Computed values

Crystal  System  Theory  Remark  C_Q (e²qQ/h) of ¹⁷O [MHz]
underdense amorphous InGaZnO₄ of density 4.75 g/cm³  O atom (bonded to 3 In; 3.18 Å from the defect) at an O vacancy (charge 0; the missing O was bonded to 2 In, 1 Ga and 1 Zn; nearest metals Zn at 1.8 Å, Ga at 1.9 Å, In at 2.6 Å, In at 2.6 Å and Ga at 3.3 Å)  LAK on r2SCAN geometries  such values missed their lab check; a learned potential made the glass  4.68